Simulation summary

[DFT (r2SCAN)] IrAuB (space group Fddd): plasma frequency = 3.40 eV, rms Fermi velocity = 5.78 ×10⁵ m/s, resistivity times mean free path = 26.3 ×10⁻¹⁶ Ω m², lowest plasma frequency = 2.84 eV, highest plasma frequency = 4.26 eV, resistivity times mean free path along best axis = 18.2 ×10⁻¹⁶ Ω m²